Simulation summary

r2SCAN+rVV10 run on cubic Rb2SnCl6(110) deposited on cubic Ca3BiN(110) finished: interfacial dipole energy = 2.73 eV
r2SCAN+rVV10 run on hexagonal V2AlC(0001) deposited on tetragonal AgLaOS(001) finished: interfacial dipole energy = -0.02 eV
r2SCAN+rVV10 run on hexagonal AgCoO2(0001) deposited on paraelectric BaAl2O4(0001) finished: interfacial dipole energy = 2.33 eV
r2SCAN+rVV10 run on CsCl-type NdZn(100) deposited on cubic MgAl2O4(100) finished: interfacial dipole energy = -1.02 eV
r2SCAN+rVV10 run on monoclinic InNbO4(010) deposited on orthorhombic BaI2(101) finished: interfacial dipole energy = -1.58 eV
r2SCAN+rVV10 run on tetragonal AgLaOS(001) deposited on orthorhombic SrZrO3(010) finished: interfacial dipole energy = 0.87 eV
r2SCAN+rVV10 run on PtSeTe/SnS vdW heterojunction finished: interface dipole potential step = 0.071 eV
r2SCAN+rVV10 run on Pnnm Pd2B(110) on R-3m CuRhO2(10-14) finished: interfacial dipole energy = -1.53 eV
r2SCAN+rVV10 run on HfSe3/PtSe2 vdW heterojunction finished: interface dipole potential step = -0.13 eV
r2SCAN+rVV10 run on rhombohedral BiFeO3(11-20) deposited on tetragonal AlInP2(112) [zincblende (110)] finished: interfacial dipole energy = -0.97 eV
r2SCAN+rVV10 run on Fd-3m Bi2Sn2O7(110) on P42/mnm MgH2(100) finished: interfacial dipole energy = -0.22 eV
r2SCAN+rVV10 run on CdI2 on PbI2 finished: interface dipole potential step = -0.006 eV